DFT results

SrAuP (No. 109) | GGA-PBEsol | density of states within about 0.2 eV of the Fermi energy 0.281 states/eV per atom | VRH shear modulus G 36.82 GPa | modulus of elasticity (Hill average) 95.00 GPa | single-crystal elastic constant C11 123.9 GPa | single-crystal elastic constant C12 35.20 GPa | single-crystal elastic constant C13 53.22 GPa
Na2CN2 (sodium cyanamide) (No. 12), (100) surface, thickness t = 9.5 Å | HSE | average nearest-neighbor distance 1.698 Å | height difference between the highest and lowest nuclei in the film 8.693 Å | minimum atomic pair distance r_min 1.225 Å
K2CdTiO4 (No. 82), vanadium-on-Ti substitution, 1 out of 4 | HSE | computed largest gap near EF 2.557 eV | computed HOMO-LUMO gap 1.922 eV | net magnetic moment of the simulation cell (spin only) 1 μB | largest atomic spin magnetic moment 0.929 μB
KMnF3 (Pnma), Fe substituting for Mn, 1 in 8 | HSE (remark: not the ground state) | lattice parameter a 5.939 Å | unit cell dimension b 8.370 Å | cell parameter along the c axis 5.953 Å | doped-site bond distance d_avg, averaged over the 6 nearest neighbours 2.083 Å | volume change per atom -0.495 %
ScHfPd6 (No. 123), Ni-on-Pd substitution (next to 4 Hf and 8 Pd), 1 out of 24 | r²SCAN | lattice parameter a 3.961 Å | cell parameter along the c axis 7.950 Å | doped-site bond distance d_avg, averaged over the 12 nearest neighbours 2.759 Å | volume change per atom -0.772 %
InVO4 (indium orthovanadate), thin film exposing the (001) face, thickness: approx. 7 Å | PBEsol+DMFT | computed band-gap energy 2.33 eV
Zr5GaSn2 (I4/mcm), (101) surface, 12.2 Å film | HSE (remark: doubtful: it includes the strain energy of another functional's geometry) | surface formation energy 1.70 J m⁻²
Zr4PdAu (P4/mmm), neutral Au-on-Pd antisite, 24-atom cell | HSE | density of states within about 0.4 eV of the Fermi energy 0.492 states/eV per atom
KHgTlTe (F-43m), (110) surface, 5.7 Å film | HSE (remark: doubtful: the cells may differ in a second way, such as a distortion that only some of them made, so their differences needn't come from the stated change) | electron affinity χ 2.22 eV
TiPt (P4/mmm), neutral Ti-on-Pt antisite, 32-atom cell, Ti-rich | r²SCAN | E_f -0.28 eV
YScO3 (yttrium orthoscandate) (No. 146), Pb-on-Sc substitution (site 2 of 2), 1 out of 8 | LDA (remark: doubtful: it includes the strain energy of another functional's geometry) | energy of substitution 7.06 eV
La2CuAl6Si4 (R-3m) | PET-OMAD-S (machine-learned potential) | V/N 19.8 Å^3/atom